With B3LYP-D4/C-PCM, we obtain for the reaction intermediate for oxidation of the Si-Ge bond in Si(OH)<sub>3</sub>-Ge(GeH<sub>3</sub>)<sub>3</sub> (SiGe cluster) by aqueous H<sub>2</sub>O<sub>2</sub> (3 further explicit waters, etchant at 1 mol/L, multistep oxidation; at this point: adduct) a silicon–germanium separation along the bond to the leaving group of 2.427 Å.
Calculations on the second transition state of Si-Ge bond rupture in the wet etching of SiGe by aqueous HF<sub>2</sub>⁻ (cluster model Si(OH)<sub>2</sub>F-GeH<sub>3</sub>) (3 further explicit waters, etchant at 1 mol/L, associative path; at this point: Si-Ge breaks) with B3LYP-D4/C-PCM yield a silicon–germanium separation along the bond to the leaving group of 3.188 Å and a magnitude of the imaginary vibrational frequency of 120 cm-1.